DFT results

Task: estimate the ωB97M-V//r²SCAN+rVV10 with a CCSD(T) cluster correction result for the etch step (*Si)3SiH + CF2(g) → (*Si)2SiH-CF2-*Si (CF2 inserting into the Si-Si back bond) on Si(111):H with one H per top Si (1.15 nm² cell) (remark: not checked against measurements).
Answer: energy of adsorption before the reaction step (negative if bound) -0.11 eV and reaction energy ΔEr from the isolated reactants to the product -0.99 eV

Q: What does ωB97M-V//r²SCAN+rVV10 with a CCSD(T) cluster correction give for the reaction O-AlMe(OiPr)* + NH3 → O-Al(NH2)(OiPr)* + CH4 (co-reactant's ligand exchange; following O-H* + AlMe2(OiPr) → O-AlMe(OiPr)* + CH4; the grafted Al is bonded to one O and one OH of the surface) on α-cristobalite SiO2(101) terminated by 4.9 non-geminal single silanol groups per nm² (1.63 nm² cell) (remark: not checked against measurements)?
A: The energy of adsorption before reaction, with negative values for bound states is -0.81 eV, the energy of reaction between isolated reactants and isolated products is -0.68 eV, the pre-desorption reaction energy, from separated reactants to adsorbed products is -0.85 eV and the desorption energy of the gas-phase product is 0.17 eV.